Simulation summary

r2SCAN+rVV10 run on adsorbed CF3COOH on TMS-capped α-cristobalite SiO2(101), 2.4 O-TMS/nm² and 2.4 OH/nm², molecular adsorbate, areal density 0.61 nm⁻² (remark: distant slab atoms move, so it may depend on the cell's size; one of several forms of this termination; at best metastable, as a reacted form is lower in r2SCAN+rVV10) finished: shortest H···O hydrogen-bond distance in O-H···O, adsorbate as donor = 1.63 Å, largest change in O-H bond length on adsorption = 0.035 Å, largest change in C-O bond length on adsorption = -0.030 Å, largest change in C-F bond length on adsorption = 0.012 Å